DFT (PBEsol) run on Ca3AsPO8 [R3m, No. 160] (remark: doubtful: the cell and its end members may not have kept one structure) finished: energy of mixing from Ca3P2O8 and Ca3As2O8 in the R-3m structure = 11.06 meV/atom